First-principles data

rock-salt BaSe (Fm-3m), +1.5% biaxial strain in the (001) plane, other dimensions held by DFT (PBEsol) -> strain-induced change in total energy 4.919 meV/atom, mean in-plane normal stress in the tension-positive convention 1.436 GPa
hexagonal lithium phosphide, (0001)-plane biaxial strain: +2% by PBE+D3 -> strain-induced change in total energy 4.494 meV/atom, mean in-plane normal stress in the tension-positive convention 2.484 GPa